According to DFT (r2SCAN), amorphous HfO2 on InSb (remark: a learned potential made the glass; this method failed its lab check) has a density ρ of the insulating film of 8.912 g/cm³ and an insulator ε∞ of 4.128.